Formula, Symmetry, System, Theory, Remark, Result
SnHgS₂, R3̄m, -, MACE-MPA-0 (machine-learned potential), -, bulk modulus B 19 GPa
V₂Ru, P3̄m1, with the lattice vectors of Ta₂Ru, SCAN, -, density of states within about 0.2 eV of the Fermi energy 0.644 states/eV per atom
RaInO₆I, P312, -, PBEsol, doubtful, direction-averaged hole mass mh (harmonic mean) 2.623 m_e
Cu₃TaSeS₂Te, Cm, -, PBEsol, -, longitudinal acoustic velocity (polycrystalline average) 3.604 km/s; vt (polycrystal) 2.110 km/s; Debye temperature (elastic) 249.7 K
Ta₂Sn, P6₃/mmc, -, PBEsol, -, density of states within about 0.2 eV of the Fermi energy 0.805 states/eV per atom
SnSiO₄, Cmmm, uniaxially strained by +1% along [001], r²SCAN, -, lowest zone-centre optic mode frequency (negative when imaginary) 152.8 1/cm; average lattice thermal conductivity at 300 K 24.96 W m⁻¹ K⁻¹; orientation-averaged phonon thermal conductivity at 300 K for isotopically pure material 25.87 W m⁻¹ K⁻¹
Ta₂WReP₄, P6̄m2, -, r²SCAN, -, density of states within about 0.2 eV of the Fermi energy 0.443 states/eV per atom
Cs2K2Cd4AsP3, Cm, at 1 GPa, CHGNet 0.3.0 (machine-learned potential), -, volume per atom 30.5 Å³/atom